DFT results

When a 2D form of Hf₂ZrS₆ (R3̄, #148) (2L) is calculated with r²SCAN+rVV10, the calculated band gap is 1.4 eV.
We ran GGA-PBE on ordered Ga₀.₈₇₅Al₀.₁₂₅Sb₀.₁₂₅P₀.₂₅As₀.₆₂₅ (Pm, #6) and found that its calculated band gap is 0.3 eV.
As measured, BN (hexagonal, P63/mmc) has a band gap of 5.9 eV (monolayer, 298 K, approximate value). When a 2D form of BN (boron nitride) (Fmm2, #42) (4L) is calculated with HSE06@PBE, the calculated band gap is 5.0 eV.
We ran GGA-PBE on the (112̄0) surface of ordered ZnS₀.₅Se₀.₅ (R3m, #160) (5.9 Å slab) and found that its calculated band gap is 2.1 eV.